{"formula": "SrTa2O6", "sg": "P4/mmm", "xc": "r²SCAN", "density [g/cm³]": 7.35, "cohesive energy [eV/atom]": 7.13}
{"formula": "NaSbF6", "sg": "P312", "xc": "r²SCAN", "density [g/cm³]": 3.68, "energy above competing phases [meV/atom]": -190, "cohesive energy [eV/atom]": 3.84}
{"formula": "Rb2AgNbS4", "sg": "Fddd", "xc": "r2SCAN+rVV10", "density [g/cm³]": 3.59, "energy above competing phases [meV/atom]": -10, "cohesive energy [eV/atom]": 4.18}
{"formula": "NaLiNb2N4", "sg": "R-3m", "xc": "r²SCAN", "density [g/cm³]": 5.06, "energy above competing phases [meV/atom]": 22, "cohesive energy [eV/atom]": 5.38}
{"formula": "RbEuS4", "sg": "P4/nbm", "xc": "r2SCAN+rVV10", "density [g/cm³]": 4.05, "energy above competing phases [meV/atom]": 12, "cohesive energy [eV/atom]": 3.88, "states at Fermi level [per eV per atom]": 0.70}
{"formula": "MgPt2Bi3", "sg": "R3m", "xc": "r²SCAN", "density [g/cm³]": 11.73, "energy above competing phases [meV/atom]": 55, "cohesive energy [eV/atom]": 3.71, "states at Fermi level [per eV per atom]": 0.35}
{"formula": "Sc2PbH2", "sg": "I4/mmm", "xc": "r²SCAN", "density [g/cm³]": 6.91, "cohesive energy [eV/atom]": 3.77, "states at Fermi level [per eV per atom]": 0.191}
{"formula": "LaRhGa3", "sg": "Cmcm", "xc": "r²SCAN", "density [g/cm³]": 7.70, "energy above competing phases [meV/atom]": -19, "cohesive energy [eV/atom]": 4.40, "states at Fermi level [per eV per atom]": 0.32}
{"formula": "K2MgTe2", "sg": "Ibam", "xc": "r2SCAN+rVV10", "density [g/cm³]": 3.22, "energy above competing phases [meV/atom]": -24, "cohesive energy [eV/atom]": 2.97}
{"formula": "TiPdSb", "sg": "F-43m", "xc": "r²SCAN", "density [g/cm³]": 7.60, "energy above competing phases [meV/atom]": 79, "cohesive energy [eV/atom]": 4.34, "states at Fermi level [per eV per atom]": 0.74}
{"formula": "CaRh", "sg": "Pnma", "xc": "r²SCAN", "density [g/cm³]": 4.97, "energy above competing phases [meV/atom]": 90, "cohesive energy [eV/atom]": 4.06, "states at Fermi level [per eV per atom]": 0.47}
{"formula": "CsCl-type SnSb", "sg": "Pm-3m", "xc": "r²SCAN", "density [g/cm³]": 7.37, "energy above competing phases [meV/atom]": 288, "cohesive energy [eV/atom]": 2.63, "states at Fermi level [per eV per atom]": 0.57, "lab value": "SnSb (phase not stated): density = 6.94 g/cm³"}
{"formula": "TlSnAs", "sg": "R3m", "xc": "r2SCAN+rVV10", "density [g/cm³]": 7.72, "cohesive energy [eV/atom]": 3.01, "states at Fermi level [per eV per atom]": 0.249}
{"formula": "I3Cl", "sg": "Pmmn", "xc": "r2SCAN+rVV10", "density [g/cm³]": 4.63, "energy above competing phases [meV/atom]": -9, "cohesive energy [eV/atom]": 1.56}
{"formula": "BaSbO3", "sg": "Fm-3m", "xc": "r²SCAN", "density [g/cm³]": 6.68, "energy above competing phases [meV/atom]": 70, "cohesive energy [eV/atom]": 4.82}
{"formula": "Ti3O5F", "sg": "P4/mmm", "xc": "PBEsol", "density [g/cm³]": 4.32, "states at Fermi level [per eV per atom]": 0.12}